| Crystal | Functional | Remark | Thermochemical threshold at 0 K [eV] |
|---|---|---|---|
| the gas-phase dissociative ionization e⁻ + B(SiH3)2 → B(SiH3)⁺ + SiH3 + 2 e⁻ | CCSD(T)//ωB97X-D3(BJ) | not checked against measurements | 11.44 |